Si on C's site near the interface of nitrided SiO2 on the polar faces of 4H-SiC, 6.4 Å into the 4H-SiC from interface 1, the Si face, (0001), of 4H-SiC against nitrided SiO2, at a site bonded to 4 Si / TASK (remark: one site in one model; the same calculation in HSE06 missed its lab check) / +1/0 trap level above the valence band edge of 4H-SiC 0.15 eV